DFT results

[DFT-PBEsol] ScGaO3 in Pna2_1: least principal strain coefficient in a field along the polar axis = 0.1 pC/N, largest coupling of a shear thickness vibration = 0.7 %, largest transverse coefficient e31,f of a clamped film = 0.19 C/m², largest harvesting figure e31,f²/ε = 0.2 GPa
[DFT-r2SCAN] La3YGa4O12 in R3c: least principal strain coefficient in a field along the polar axis = -0.8 pC/N, largest coupling of a shear thickness vibration = 2.8 %, largest transverse coefficient e31,f of a clamped film = 0.51 C/m², largest harvesting figure e31,f²/ε = 1.0 GPa
[DFT-r2SCAN] Rb7BaHfNb7O24 in R3m: least principal strain coefficient in a field along the polar axis = 4.6 pC/N, largest coupling of a shear thickness vibration = 60.0 %, largest transverse coefficient e31,f of a clamped film = 5.47 C/m², largest harvesting figure e31,f²/ε = 50.4 GPa
[DFT-r2SCAN] KBaTiTaO6 in R3m: least principal strain coefficient in a field along the polar axis = 7.9 pC/N, largest coupling of a shear thickness vibration = 87.4 %
[DFT-r2SCAN] Ba2MoO5 in P4mm: least principal strain coefficient in a field along the polar axis = 4.7 pC/N, largest piezoelectric shear coefficient = 55.6 pC/N, largest coupling of a shear thickness vibration = 21.4 %
[DFT-PBEsol] NaBa4Be2Zr2B6O18ICl2 in P4_2nm: least principal strain coefficient in a field along the polar axis = -5.7 pC/N, largest coupling of a shear thickness vibration = 11.0 %, largest transverse coefficient e31,f of a clamped film = 0.67 C/m², largest harvesting figure e31,f²/ε = 4.6 GPa
[DFT-r2SCAN] CdZnO2 in Pmn21: least principal strain coefficient in a field along the polar axis = -22.9 pC/N, largest coupling of a shear thickness vibration = 40.5 %, largest transverse coefficient e31,f of a clamped film = 2.63 C/m², largest harvesting figure e31,f²/ε = 47.8 GPa
[DFT-r2SCAN] Na2MgTe2 in Cmc2_1: least principal strain coefficient in a field along the polar axis = -6.6 pC/N, largest coupling of a shear thickness vibration = 3.7 %, largest transverse coefficient e31,f of a clamped film = 0.22 C/m², largest harvesting figure e31,f²/ε = 0.6 GPa